{"formula": "ScFeGa4Si", "sg": "#123", "xc": "r2SCAN", "transport spin polarisation P_t (negative for minority spin) [%]": 0.0, "minimum directional plasma frequency [eV]": 2.82, "free-carrier plasma frequency along the direction where it is highest [eV]": 4.21, "ρ × λ [10⁻¹⁶ Ω m²]": 19.0, "best-axis resistivity scaling figure of merit ρ_0 × λ [10⁻¹⁶ Ω m²]": 15.9, "resistivity–mean free path product along the least favorable axis [10⁻¹⁶ Ω m²]": 31.5}
{"formula": "MgCoGe", "sg": "P4/nmm", "xc": "r2SCAN", "transport spin polarisation P_t (negative for minority spin) [%]": 0.0, "minimum directional plasma frequency [eV]": 4.40, "free-carrier plasma frequency along the direction where it is highest [eV]": 4.81, "ρ × λ [10⁻¹⁶ Ω m²]": 13.4, "best-axis resistivity scaling figure of merit ρ_0 × λ [10⁻¹⁶ Ω m²]": 12.2, "resistivity–mean free path product along the least favorable axis [10⁻¹⁶ Ω m²]": 14.1}
{"formula": "ScHfI6", "sg": "#162", "xc": "r2SCAN+rVV10", "transport spin polarisation P_t (negative for minority spin) [%]": 0.0, "root mean square Fermi velocity [10⁵ m/s]": 5.44, "minimum directional plasma frequency [eV]": 0.10, "ρ × λ [10⁻¹⁶ Ω m²]": 88.6, "best-axis resistivity scaling figure of merit ρ_0 × λ [10⁻¹⁶ Ω m²]": 29.6, "max. plasma freq. [eV]": 3.00}
{"formula": "TlPbO3", "sg": "#161", "xc": "r2SCAN", "transport spin polarisation P_t (negative for minority spin) [%]": 0.0, "minimum directional plasma frequency [eV]": 2.15, "free-carrier plasma frequency along the direction where it is highest [eV]": 2.50, "ρ × λ [10⁻¹⁶ Ω m²]": 32.6, "best-axis resistivity scaling figure of merit ρ_0 × λ [10⁻¹⁶ Ω m²]": 28.6, "resistivity–mean free path product along the least favorable axis [10⁻¹⁶ Ω m²]": 35.0}